Calculated properties

Task: estimate the r²SCAN+U result for nickel metavanadate [No. 136].
Answer: theoretical smallest direct gap 0.83 eV

Task: estimate the r²SCAN+U result for titanite-type MnO5Si2.
Answer: total magnetic moment per atom 0.00 Bohr magnetons per atom

Task: estimate the r²SCAN+U result for Ca2MoNiO6 [No. 123].
Answer: density 4.67 g/cm3, energy above the convex hull of competing phases 173 meV per atom and density of states at the Fermi level 0.07 per eV per atom

Q: What does r²SCAN give for BaCa2O3 [No. 51]?
A: The enthalpy of formation is -3.02 eV/atom.

Task: estimate the r²SCAN result for SrF2 [Amm2].
Answer: rigidity modulus 34 GPa and E 90 GPa
As measured, SrF2 (Fm-3m) has a shear modulus of 34.5 GPa and a Young's modulus of 89.1 GPa (300 K, Hill average of single-crystal elastic constants).

Task: estimate the GGA-PBEsol result for CCr2GeTh [No. 63].
Answer: enthalpy of formation -0.33 eV/atom

Q: What does r²SCAN give for the (001) surface of Li2VN2 [P42/nmc]?
A: The work function φ is 2.64 eV.

Task: estimate the r²SCAN result for AgFe3Ru3 [No. 12].
Answer: enthalpy of formation 0.09 eV/atom

Q: What does r²SCAN give for O11Y8 [No. 19] (NM calculation)?
A: The enthalpy of formation is -3.71 eV/atom.

Q: What does r²SCAN+rVV10 give for palladium monocarbide [No. 143]?
A: The theoretical bandgap energy is 0.00 eV.

Task: estimate the r²SCAN+rVV10 result for BNiSb2 [No. 115].
Answer: density 7.18 g/cm3, energy above the convex hull of competing phases 88 meV per atom, energy of cohesion 4.27 eV/atom and density of states at the Fermi level 0.39 per eV per atom

Q: What does r²SCAN give for Ge4Ni [No. 164]?
A: The volume per atom is 18.4 Å³/atom.

Task: estimate the HSE result for CrS3Y [No. 62].
Answer: theoretical bandgap energy 1.69 eV

Task: estimate the r²SCAN result for AsFeInO5Zr2 [No. 14].
Answer: density 5.84 g/cm3, energy above the convex hull of competing phases 93 meV per atom, energy of cohesion 6.07 eV/atom and density of states at the Fermi level 0.07 per eV per atom

Task: estimate the r²SCAN+rVV10 result for AsIn2N [No. 4].
Answer: total magnetic moment per atom 0.00 Bohr magnetons per atom

Task: estimate the r²SCAN result for O4Pt3Zn [No. 65].
Answer: rigidity modulus 42 GPa and E 118 GPa